First-principles data

Calculations on TaNb2MoCo8 [R3m] ((0001) biaxial strain, ε = -2%) with DFT (PBEsol) yield a lattice constant a of 4.583 Å, a lattice constant c of 23.26 Å, a density of 11.00 g/cm³, a mean distance to the nearest neighbour of 2.419 Å, a shortest distance from Nb to its first shell of neighbours of 2.636 Å and a longest distance from Nb to its first shell of neighbours of 2.940 Å.

Calculations on ordered Si0.5Ge0.5 [P3m1] (under an applied pressure of 1 GPa) with DFT (PBEsol) yield a lattice constant a of 3.916 Å, a lattice constant c of 9.583 Å, a density of 3.943 g/cm³, a mean distance to the nearest neighbour of 2.380 Å, a shortest distance from Ge to its first shell of neighbours of 2.397 Å and a longest distance from Ge to its first shell of neighbours of 2.446 Å.

Calculations on In2GaAlO6 [R3] with DFT (PBE) yield a lattice constant a of 5.290 Å, a lattice constant c of 13.94 Å, a density of 6.226 g/cm³ and a mean distance to the nearest neighbour of 1.996 Å.

Calculations on Li5Mg7Fe4 [R3m] with DFT (PBE) yield a lattice constant a of 9.167 Å and a lattice constant c of 11.24 Å.